First-principles data

[r2SCAN meta-GGA] orthorhombic Pd5Al2Si [No. 55]: theoretical density = 8.97 g/cc, E_hull (compound itself excluded from the hull) = 30 meV per atom, cohesion energy = 4.81 eV/atom, DOS(EF) = 0.35 per eV per atom
[r2SCAN meta-GGA] (0 0 1) monoclinic Sn3WO6 surface [No. 15]: surface energy σ = 0.14 J/m^2